At the HSE level, the (10-11) Nb3W2Mo2 surface [R-3m, no. 166] (3.8 Å slab) shows a work function φ of 4.03 eV. According to r²SCAN+SOC, LaN2 [Fm-3m, no. 225] has an electronic DOS in a window of about ±0.2 eV centered on the Fermi energy of 1.380 states/eV per atom and an average Fermi velocity of 2.859 10⁵ m/s. According to HSE, zinc bromide [I-42d, no. 122] has a computed largest gap near EF of 4.623 eV and a computed highest occupied to lowest unoccupied eigenvalue gap of 4.623 eV. According to r²SCAN, YSc3BiTe3 [Amm2, no. 38] has a theoretical density of 6.277 g/cc, a nearest-neighbor distance averaged over all atoms of 2.967 angstrom, a length of lattice vector a of 4.242 angstrom, a b of 11.98 angstrom, a lattice constant c of 8.489 angstrom and an average nearest-neighbor distance around Sc (CN = 6) of 2.980 angstrom. According to PET-OMAD-S (machine-learned potential), Bi-site Sn (Sn_Bi) in RbGaBiH [P3m1, no. 156] (1 in every 9 substituted) has an energy of substitution of 0.58 eV. According to GGA-PBEsol, Te-site W (W_Te) in paratellurite (tellurium dioxide) (1 in every 8 substituted) (remark: doubtful: differences from other cells or methods may come from unequal k-meshes, smearings or other settings) has a maximum site-projected spin moment of 0.767 μ_B. According to GGA-PBEsol, SnSiGe2Se8 [C2, no. 5] has a compression modulus of 18 GPa. At the GGA-PBEsol level, a neutral Cs antisite on the Rb site (Cs_Rb) in CsRbPtC2 [P3m1, no. 156] (30-atom cell, μi = μi(pure element)) shows an energy of formation of -0.11 eV. At the GGA-PBEsol level, a film, in (110) orientation, of ZrPtZnIn (approximately 9 Å thick, with Al on the outermost In sites) shows an EA of 4.40 eV. At the rev-vdW-DF2 level, the (110) Mg3Au4Zn surface [P4/mmm, no. 123] (4.6 Å slab) shows a work function φ of 4.39 eV. At the HSE level, the (010) CuNi3Sn2Sb surface [Cm, no. 8] (9.9 Å slab) shows a computed Eg of 0.00 eV. At the HSE level, the (010) V3Cu surface [Cmmm, no. 65] (9.7 Å slab) shows an electronic DOS in a window of about ±0.2 eV centered on the Fermi energy of 0.656 states/eV per atom. According to LDA, ZrS [P4/nmm] (remark: doubtful: it includes the strain energy of another functional's geometry) has a formation energy per atom of -1.81 eV atom⁻¹. At the HSE level, a film, in (001) orientation, of EuCrO3 (thickness t ≈ 8 Å) (remark: not the ground state) shows a net spin moment of 1.80 μB per atom. According to GGA-PBEsol, Y3Cu2AgAl3 [P-6] has a computed Eg of 0.00 eV. At the SevenNet-0 (machine-learned potential) level, Zn-site As (As_Zn) (site 2 of 3) in 6H-zinc sulfide (1 in every 24 substituted) shows an energy of substitution of 2.80 eV.